First-principles data

| crystal | symmetry | case | functional | remark | limiting barrier from silicon by DD-RSH-CAM [eV] |
|---|---|---|---|---|---|
| Sr2BeSi2O7 | P-421m | (201) surface, against: Si | band alignment in DD-RSH-CAM (as a correction to r2SCAN) | about 0.9 eV less on a face of like energy | 3.92 |